Computed values

Crystal, Space group, System, Method, Remark, Density of states N(E) averaged over approximately EF ± 0.2 eV [states/eV per atom], Energy difference ΔE with respect to the unstrained lattice [meV per atom]
Nb2Ta2CN3, "P-6m2, No. 187", "biaxial ε∥ = -0.8%, (0001) plane", DFT (PBE), doubtful, 0.400, 2.188